First-principles data

H-terminated Si(100)-(2×1) (one H per dimer atom), etch step (*Si)2(*SiH)Si• + NF3(g) → (*Si)2(*SiH)SiF + NF2(g) (the dangling bond taking F from NF3), 1.18 nm² cell by HSE06-D3(BJ)//r2SCAN+rVV10 with a ωB97M-V cluster correction (remark: r2SCAN+rVV10 missed its lab check on barriers; semilocal DFT tends to lower or remove radicals' barriers) → activation energy from the adsorbed state 0.34 eV, TS energy relative to isolated reactants 0.22 eV, transition-state energy relative to the adsorbed products 3.68 eV, ΔE_overall (maximum of later-state minus earlier-state energy, incl. desorption) 0.34 eV